monoclinic MnSO4·H2O in C2 by r²SCAN+U => magnetic moment 0.00 Bohr magnetons per atom
tetragonal CdBiO2I in P4/mmm by r²SCAN+rVV10 => magnetic moment 0.00 Bohr magnetons per atom
cubic K2GeF6 in Fm-3m by r²SCAN => magnetic moment 0.00 Bohr magnetons per atom
rhombohedral ErLiS2 in R-3m by r²SCAN+rVV10 (remark: 4f moments left out) => magnetic moment 0.00 Bohr magnetons per atom
A-type La2O3 by HSE06 => magnetic moment 0.00 Bohr magnetons per atom
rhombohedral ordered BaHf0.25Ti0.75O3 in R-3m by r²SCANh => magnetic moment 0.00 Bohr magnetons per atom
BaMgI4 in P21/c by HSEsol => magnetic moment 0.00 Bohr magnetons per atom
tetragonal CoCs2O2 in I4/mmm by r²SCAN+rVV10 => magnetic moment 0.00 Bohr magnetons per atom